First-principles data

tetragonal Mo2N (dimolybdenum nitride) (#141), Ni diffusion via vacancies, Mo-site species + V_Mo pair, chemical-potential range cut off by elemental precipitation or spontaneous vacancies, stability against other compounds not imposed | optB86b-vdW on r²SCAN geometries (remark: the same calculation in r2SCAN missed its lab check; the host's order may not be its lowest; the perfect host can distort, which makes this less sure; may not be converged with the cell's size; a lower path may be missing; diffusion in real samples may be far faster) | activation energy for diffusion including vacancy formation in the molybdenum-rich limit: 3.00 eV | activation energy for diffusion including vacancy formation in the nitrogen-rich limit: 2.75 eV
dissociation of adsorbed Si2H6 into adsorbed SiH3SiH2 and H on the Ni/Si-terminated NiSi(111) surface | harmonic transition-state theory on optB88-vdW//rev-vdW-DF2 (remark: the same calculation in rev-vdW-DF2 missed its lab check on barriers; no saddle was found on the path) | log10 kb (s⁻¹ per site, unit coverages) at 300 °C: -0.3 | log10 of the probability of reaction per surface impingement from the gas at 300 °C: -1.2
reaction Cu(CH3CH(CH2)CH3)* + H* → Cu* + CH3CH(CH3)CH3* on Al-terminated θ-CuAl2(001) | harmonic transition-state theory on r²SCAN+rVV10//rev-vdW-DF2 (remark: the same calculation in rev-vdW-DF2 missed its lab check on barriers; a lower minimum lies just before the saddle) | log₁₀(k1/s⁻¹), forward step, per site with θ = 1 for each adsorbed reactant, T = 200 °C: 6.5 | log₁₀(k1/s⁻¹), forward step, per site with θ = 1 for each adsorbed reactant, T = 300 °C: 7.6 | log₁₀(k1/s⁻¹), forward step, per site with θ = 1 for each adsorbed reactant, T = 400 °C: 8.4
Te-doped antipolar orthorhombic Pbca Hf0.5Zr0.5O2 with 12.5% of the cation sites occupied by Te, σ = 0, single SQS configuration, Hf14Zr14Te4O64 | DFT (LDA) (remark: not checked against measurements) | shortest cell edge in the pseudocubic setting: 5.006 angstrom | intermediate pseudocubic lattice parameter: 5.051 angstrom | longest pseudocubic axis: 5.226 angstrom
amorphous oxide with a metal composition of In:Ga:Zn = 1:3:2, O atom (neighbours Zn at 1.96 Å (which has 5 O), Zn at 2.05 Å (5 O), Zn at 2.05 Å (5 O), In at 2.11 Å (6 O)), melt-quench model no. 3, without defects, 1 eV smearing, energy calibration from the experimental ZnO peak position | r²SCAN with half a core hole (remark: such values missed their lab check; a learned potential made the glass) | oxygen K-edge XAS onset (0.25 Mb cross-section threshold): 531.82 eV | centre of gravity of the oxygen K-edge X-ray absorption spectrum over 528–548 eV: 538.91 eV | O K-edge NEXAFS peak position (1st of 3): 534.6 eV | O K-edge absorption peak energy (2nd of 3 peaks): 537.4 eV | position of the 3rd of 3 oxygen K-edge X-ray absorption peaks: 540.8 eV
dissociation of adsorbed SiClI into SiCl* and I* on Si-terminated C54 TiSi2(111) | harmonic transition-state theory on rev-vdW-DF2 (remark: this method missed its lab check on barriers) | 200 °C forward rate constant, log10(k/s⁻¹): 8.2 | 300 °C forward rate constant, log10(k/s⁻¹): 9.0 | 400 °C forward rate constant, log10(k/s⁻¹): 9.5 | log10 kb (s⁻¹ per site, unit coverages) at 300 °C: 7.8
(11-20) slab in vacuum with 10 cation layers cleaved from bulk wurtzite ZnO (space group P6_3mc), clean film held at +2% biaxial lattice strain | r²SCAN+rVV10 (remark: not checked against measurements) | mid-film polar off-centering as a proportion of bulk, measured along the bulk off-centering direction: 100 % | absolute in-plane polar displacement of the cations with respect to the anions at mid-film: 0.664 angstrom | absolute out-of-plane polar displacement of the cations with respect to the anions at mid-film: 0.000 angstrom
the gas-phase silylation Ta(CH3)3Cl2 + SiH4 → Ta(SiH3)(CH3)3Cl + HCl | CCSD(T)//ωB97X-D3(BJ) (remark: not checked against measurements) | ΔH of reaction at 298 K: 180.0 kJ mol⁻¹
gas-phase ion-pair formation e⁻ + Nb(NtBu)H2 → Nb(NtBu)H⁺ + H⁻ + e⁻ | r²SCAN-D4//ωB97X-D3(BJ) (remark: not checked against measurements) | 0 K thermochemical threshold energy: 8.86 eV
a-InGaZnO4, O atom (bonded to 3 In and 1 Zn; 2.69 Å from the defect) at an O vacancy holding one H (charge +1; as H on metal; the missing O was bonded to 2 In and 1 Zn; nearest metals In at 2.1 Å, In at 2.1 Å, Zn at 2.3 Å, Ga at 2.9 Å and Zn at 3.1 Å) | HSE06 on r²SCAN geometries (remark: such values missed their lab check; a learned potential made the glass; the structure isn't a minimum in HSE06) | oxygen-17 quadrupolar coupling C_Q: -3.02 MHz
gas-phase protolysis CuCl + HN(CH3)2 → Cu(N(CH3)2) + HCl | ωB97X-D3(BJ) | entropy of reaction at 298 K and 1 bar: -5.3 J/(mol K) | reaction zero-point energy change ΔE_ZPE: -15.9 kJ mol⁻¹
the reaction CNH2* → NH2* + C* on Mo(111) | harmonic transition-state theory on optB88-vdW//rev-vdW-DF2 (remark: the same calculation in rev-vdW-DF2 missed its lab check on barriers) | 200 °C forward rate constant, log10(k/s⁻¹): 5.1 | 300 °C forward rate constant, log10(k/s⁻¹): 6.6 | 400 °C forward rate constant, log10(k/s⁻¹): 7.7
4H-silicon carbide (#186), point defect Cr(Si), 4H polytype, charge -1, spin 3/2, on the quasi-cubic site of Si, about Cs symmetry, nucleus: Si with 4 C at 1.86 to 1.90 Å, 3.05 Å from the atom with the most spin, mean of 2 alike | DFT-HSE06 (remark: the isotropic part lacks core polarization) | eigenvalue of A(²⁹Si) closest to zero: -8.34 MHz | intermediate-magnitude principal value of the ²⁹Si hyperfine tensor: -8.39 MHz | largest-magnitude principal component of A(²⁹Si): -11.0 MHz
aqueous cleavage of the Si-N bond of Si(NH2)3-NHSiH3 (a cluster model of silicon nitride) by acetic acid, associative attack at 1 molar etchant, with 3 more water molecules included explicitly | ωB97M-V/SMD//B3LYP-D4 (remark: this method missed its lab check; in ωB97M-V/SMD it lies below a neighboring minimum, so is no barrier from that side) | G(TS4) − G(separated reactants) for H transfer at 25 °C: 27.1 kJ mol⁻¹ | ΔG(TS5) vs. separated reactants (H transfer, 25 °C): 28.5 kJ mol⁻¹
the gas-phase dissociative ionization e⁻ + RuH(CO) → Ru(CO)⁺ + H + 2 e⁻ | r²SCAN-D4//ωB97X-D3(BJ) (remark: not checked against measurements) | 0 K thermochemical threshold energy: 10.63 eV
α-quartz silica (#154), point defect Li(i), charge 0, spin 1/2, about C1 symmetry, nucleus: O with 2 Si at 1.61 to 1.63 Å, 3.29 Å from the atom with the most spin | DD-PBE0 on HSE06 geometries (remark: this charge is never the stable one; its structure isn't quite that of the measured centre) | ¹⁷O Fermi contact term: -12.7 MHz | electron–nuclear dipolar coupling constant T for ¹⁷O (A∥ = A_iso + 2T): -2.10 MHz | CQ(¹⁷O): -5.64 MHz | integrated spin magnetization in the atom's Voronoi volume: 0.026 electrons